Calculated properties

In2VO5 (Cmcm), (010) surface, 10.7 Å film; HSE06 hybrid DFT (remark: doubtful); electron affinity: 4.7 eV
In4SeS3, sheet; rSCAN (remark: doubtful); electron affinity: 4.4 eV
PdCs2S2 (Immm), (010) face, 14.7 Å slab; r²SCAN+SOC; electron affinity: 2.9 eV
Cr2MnAg2S6 (C2/m), (010) face, 15.4 Å slab; DFT-LDA; electron affinity: 5.1 eV
NiBa2N2 (I4/mmm), (001) face, 18.9 Å slab; N12-SX; electron affinity: 1.1 eV
La2Ti2O7, (110) film, about 12 Å thick (on the ordered crystal's own axes); mBEEF; electron affinity: 2.1 eV
α-V2O5 (Pmmn), (100) surface, 5.3 Å film; DFT-LDA; electron affinity: 6.0 eV; vs experiment: V2O5 (Pmmn): electron affinity 6.46 eV
MgRb2Cl2I2 (I4/mmm), (100) face, 10.2 Å slab; DFT (PBEsol); electron affinity: 2.1 eV
Bi2Sb4SeTe8 (C2/m), sheet, 1-layer; HSEsol; electron affinity: 4.3 eV
In2SSe2, As_Se (site 1 of 2) in a sheet, 1/8 substitution; LAK (remark: doubtful); electron affinity: 4.8 eV
Ga2InAs2Sb (I-4m2), (100) face, 8.4 Å slab; optPBE-vdW; electron affinity: 4.2 eV
BiHgBaNa (F-43m), (110) face, 14.1 Å slab; r2SCAN meta-GGA; electron affinity: 2.8 eV